{"formula": "amorphous In-Ga-Zn oxide (In:Ga:Zn = 3:2:1)", "case": "O atom (bonded to 2 In and 1 Ga; 3.11 Å from the defect) at an O vacancy (charge 0; the missing O was bonded to 1 In, 1 Ga and 1 Zn; nearest metals Zn at 1.6 Å, Ga at 1.6 Å, In at 2.2 Å, Ga at 3.2 Å and Ga at 3.7 Å)", "xc": "DFT (r2SCAN)", "remark": "not checked against measurements; a learned potential made the glass; with the core hole its sign may differ", "initial-state oxygen 1s core-electron binding energy minus its mean value in the film without defects [eV]": -0.16, "initial-state O 1s core-level binding energy shift relative to the same atom in the defect-free structure [eV]": -0.13}
{"formula": "amorphous In-Ga-Zn-O (In:Ga:Zn = 1:3:2)", "case": "O atom (bonded to 1 In and 2 Ga; 3.60 Å from the defect) at an O vacancy with one H 2.2 Å away (charge -1; as H on metal; the missing O was bonded to 3 Ga; the metals nearest to the vacant site are Ga at 1.6 Å, Ga at 1.6 Å, Ga at 2.5 Å, Ga at 3.2 Å and Ga at 3.3 Å)", "xc": "DFT (r2SCAN)", "remark": "not checked against measurements; a learned potential made the glass; metals trap two of the electrons, and in HSE06 such forms are almost never as stable as charge +1; without the cell's charged background, about 0.2 eV higher per unit of positive charge; with the core hole its sign may differ", "initial-state oxygen 1s core-electron binding energy minus its mean value in the film without defects [eV]": 0.21, "initial-state O 1s core-level binding energy shift relative to the same atom in the defect-free structure [eV]": 0.17}
{"formula": "non-crystalline In-Ga oxide of metal composition In:Ga = 2:1", "case": "O atom (bonded to 1 In and 2 Ga; 3.11 Å from the defect) at an O vacancy (charge 0; the missing O was bonded to 2 In and 1 Ga; nearest metals Ga at 1.6 Å, In at 1.9 Å, In at 2.6 Å, Ga at 3.1 Å and In at 3.6 Å)", "xc": "DFT (r2SCAN)", "remark": "not checked against measurements; a learned potential made the glass; with the core hole its sign may differ", "initial-state oxygen 1s core-electron binding energy minus its mean value in the film without defects [eV]": 0.22, "initial-state O 1s core-level binding energy shift relative to the same atom in the defect-free structure [eV]": -0.18}
{"formula": "amorphous In-Ga-Zn-O (In:Ga:Zn = 1:3:6)", "case": "O atom (of a hydroxyl; neighbours Ga at 1.89 Å (which has 4 O), Zn at 2.10 Å (5 O), Zn at 2.21 Å (4 O); H at 0.977 Å; 0.98 Å from the defect) at interstitial H (charge +1; as a hydroxyl; nearest metals Zn at 2.3 Å, Ga at 2.5 Å, Ga at 2.6 Å, Zn at 2.7 Å and Ga at 3.1 Å)", "xc": "DFT (r2SCAN)", "remark": "not checked against measurements; a learned potential made the glass; without the cell's charged background, about 0.2 eV higher per unit of positive charge; with the core hole its sign may differ", "initial-state oxygen 1s core-electron binding energy minus its mean value in the film without defects [eV]": 1.48, "initial-state O 1s core-level binding energy shift relative to the same atom in the defect-free structure [eV]": 1.86}
{"formula": "amorphous Ga-Zn oxide (Ga:Zn = 1:2)", "case": "O atom (bonded to 1 Ga and 2 Zn; to 1 Ga and 3 Zn without the defect; 3.01 Å from the defect) at an O vacancy (charge +2; the missing O was bonded to 1 Ga and 3 Zn; nearest metals Zn at 2.5 Å, Zn at 2.7 Å, Zn at 2.8 Å, Zn at 2.9 Å and Ga at 3.0 Å)", "xc": "DFT (r2SCAN)", "remark": "not checked against measurements; a learned potential made the glass; includes a lasting rearrangement of the glass; without the cell's charged background, about 0.2 eV higher per unit of positive charge; with the core hole its sign may differ", "initial-state oxygen 1s core-electron binding energy minus its mean value in the film without defects [eV]": -0.37, "initial-state O 1s core-level binding energy shift relative to the same atom in the defect-free structure [eV]": -0.37}
{"formula": "amorphous Ga-Zn oxide (Ga:Zn = 2:1)", "case": "O atom (bonded to 3 Ga; 3.38 Å from the defect) at an O vacancy with two H 3.4 and 5.8 Å away (charge +2; as one H on metal and a hydroxyl; the missing O was bonded to 2 Ga and 1 Zn; the metals nearest to the vacant site are Ga at 1.7 Å, Ga at 2.0 Å, Zn at 2.2 Å, Ga at 3.3 Å and Zn at 3.4 Å)", "xc": "DFT (r2SCAN)", "remark": "not checked against measurements; a learned potential made the glass; includes a lasting rearrangement of the glass; without the cell's charged background, about 0.2 eV higher per unit of positive charge; with the core hole its sign may differ", "initial-state oxygen 1s core-electron binding energy minus its mean value in the film without defects [eV]": 0.31, "initial-state O 1s core-level binding energy shift relative to the same atom in the defect-free structure [eV]": -0.06}
{"formula": "amorphous-phase Ga2O3", "case": "O atom (of a hydroxyl; neighbours Ga at 1.88 Å (which has 4 O), Ga at 1.88 Å (5 O); H at 1.015 Å; 1.01 Å from the defect) at interstitial H (charge -1; as a hydroxyl; nearest metals Ga at 2.4 Å, Ga at 2.4 Å, Ga at 2.5 Å, Ga at 3.0 Å and Ga at 3.2 Å)", "xc": "DFT (r2SCAN)", "remark": "not checked against measurements; a learned potential made the glass; metals trap two of the electrons; without the cell's charged background, about 0.2 eV higher per unit of positive charge; with the core hole its sign may differ", "initial-state oxygen 1s core-electron binding energy minus its mean value in the film without defects [eV]": 0.94, "initial-state O 1s core-level binding energy shift relative to the same atom in the defect-free structure [eV]": 1.10}
{"formula": "non-crystalline In-Zn oxide of metal composition In:Zn = 1:2", "case": "O atom (bonded to 1 In and 3 Zn; 3.18 Å from the defect) at an O vacancy holding two H (charge 0; as two H on metals; the missing O was bonded to 2 In and 2 Zn; nearest metals Zn at 1.9 Å, In at 2.4 Å, Zn at 2.6 Å, In at 2.8 Å and Zn at 3.0 Å)", "xc": "DFT (r2SCAN)", "remark": "not checked against measurements; a learned potential made the glass; with the core hole its sign may differ", "initial-state oxygen 1s core-electron binding energy minus its mean value in the film without defects [eV]": -0.09, "initial-state O 1s core-level binding energy shift relative to the same atom in the defect-free structure [eV]": -0.10}